NiV$_8$ [I4/mmm], neutral vanadium vacancy ($\mathrm{Vac_{V}}$) (8-fold site), supercell of 27 atoms, under vanadium-rich conditions / PBEsol / energy of formation: 2.86 eV
Ba$_3$Ge$_{16}$Ir$_4$ [Fmmm], neutral Ge vacancy (VGe) (site 4 of 4), 46-atom supercell, referenced to the pure elements / r2SCAN / energy of formation: 1.32 eV
Al$_2$Ga$_5$N$_8$Sc [Cm], neutral N vacancy (VN) (site 1 of 8), 32-atom supercell, referenced to the pure elements / PET-OMat-S (machine-learned potential) / energy of formation: 3.78 eV
NbO$_4$Ti [Cm], neutral Nb vacancy (VNb) (site 2 of 3), 36-atom supercell, referenced to the pure elements / r2SCAN / energy of formation: 2.29 eV